First-principles data

Crystal  Space group  System  Functional  Remark  Result
Sn₅Ge₇  #3  Si_Ge (site 4 of 4), 1/14 substitution  r²SCAN  -  length of lattice vector a 6.048 angstrom; unit-cell edge length b 6.058 angstrom; cell length c 9.524 angstrom; avg. dopant–NN distance (4 neighbors) 2.531 angstrom; ΔV_atom/V_atom -0.581 %
SrTeF₆  #12  -  HSE  -  calculated smallest valence-to-conduction band gap at the same k-point 5.684 eV
Al₂PAs  #156  Asᵢ×, 64-atom supercell, referenced to the pure elements  r2SCAN+D4  -  E_f 3.76 eV
Zr₈Ga₂BC  #89  -  LDA  -  atomic volume 17.0 A^3/atom
TiW₂NbO₈  #44  (010) face, 10.3 Å thick film  r²SCAN  -  mean density of states in a window of roughly ±0.2 eV centred on E_F 0.404 states/eV per atom
UAuCu₄  #216  U_Au×, 24-atom supercell, referenced to the pure elements  r²SCAN  not the ground state; doubtful: it includes the strain energy of another functional's geometry  E_f 0.07 eV
Mo₂Se₃Te  -  As_Se (site 2 of 3) in a sheet, 1/18 substitution  LDA  doubtful  work function 5.58 eV
Cd₂ZnTe₃  #6  V_Zn× (site 1 of 2), calculated in a cell of 24 atoms  r²SCAN  -  average outward displacement of the defect's nearest neighbors -0.100 angstrom; maximum displacement of a host atom from its unrelaxed position 0.183 angstrom
BaCaF2  R-3m  (10-10) surface, 5.0 Å film  r2SCAN+SOC  doubtful  work function 2.61 eV
Ni₃Fe  #123  (110) face, 3.5 Å thick film  BEEF-vdW  -  calculated bandgap energy 0.00 eV
Nb₄GaC₃  #194  P_C (site 1 of 2), 16.7% P substitution  LDA+SOC  -  mean density of states in a window of roughly ±0.4 eV centred on E_F 0.399 states/eV per atom
La₃SbO₇  #63  V_La× (7-fold site), calculated in a cell of 44 atoms  HISS  doubtful  calculated max. energy gap near E_F 2.941 eV
Sc₄STe₅  #12  (010) face, 7.8 Å thick film  LDA  -  valence band maximum below the vacuum level 4.95 eV
MgLaCd  #63  -  r²SCAN  -  mean density of states in a window of roughly ±0.4 eV centred on E_F 0.659 states/eV per atom
OsCl4  Cmmm  V substituting for Os, 1 in 6  MACE-MPA-0 (machine-learned potential)  doubtful: it includes the strain energy of another functional's geometry  substitution energy E_sub -3.62 eV
Si₂GeO₆  #8  -  r²SCAN  -  K_0 236 GPa